{"compound": "MgRh3Be", "space_group": "Pm-3m", "method": "r2SCAN+rVV10", "net magnetization [μB/atom]": 0.00}
{"compound": "Mg2CdS3", "space_group": "Cmc2_1", "method": "r2SCAN+rVV10", "net magnetization [μB/atom]": 0.00}
{"compound": "FeGa2Ge", "space_group": "P42nm", "method": "r2SCAN+rVV10", "net magnetization [μB/atom]": 0.00}
{"compound": "Sc2Hf3Ir3Cu2Sn2Sb3", "space_group": "P3m1", "method": "DFT (r2SCAN)", "net magnetization [μB/atom]": 0.00}
{"compound": "Zn2(NH2)F3", "space_group": "P2_1/m", "method": "DFT (r2SCAN)", "net magnetization [μB/atom]": 0.00}
{"compound": "ZnAl2SiN4", "space_group": "Pc", "method": "hybrid DFT (HSE06)", "net magnetization [μB/atom]": 0.00}
{"compound": "Nb3MoTe2", "space_group": "P4mm", "method": "r2SCAN+rVV10", "net magnetization [μB/atom]": 0.00}
{"compound": "Nd2Ni2S", "space_group": "R-3m", "method": "DFT (r2SCAN)", "remark": "4f moments left out; the magnetic order is undecided", "net magnetization [μB/atom]": 0.00}
{"compound": "Ca6NiAu5", "space_group": "P4/mmm", "method": "DFT (r2SCAN)", "net magnetization [μB/atom]": 0.00}
{"compound": "MnNb7S16", "space_group": "Pmma", "method": "r2SCAN+rVV10", "net magnetization [μB/atom]": 0.13}
{"compound": "calcium tetraborate", "space_group": "Pnma", "method": "DFT (r2SCAN)", "net magnetization [μB/atom]": 0.00}
{"compound": "forsterite (Mg2SiO4)", "space_group": "Pnma", "method": "hybrid DFT (HSE06)", "net magnetization [μB/atom]": 0.00}